Computed values

rutile tin(IV) oxide, substitutional magnesium on the tin site, charge -1, spin 1/2, about Cs symmetry, nucleus: Sn with 6 O at 2.06 to 2.07 Å, 4.82 Å from the atom with the most spin, mean of 2 alike / PBEsol on HSE06 geometries (remark: the isotropic part lacks core polarization) / ¹¹⁹Sn isotropic hyperfine parameter: 22.6 MHz / anisotropic ¹¹⁹Sn hyperfine coupling constant b (A∥ = a + 2b): -0.14 MHz